{"formula": "willemite-II Si3N4", "sg": "I-43d", "xc": "MACE-MPA-0+D3(BJ) (machine-learned potential)", "energy relative to the P31c structure [meV/atom]": 85.64}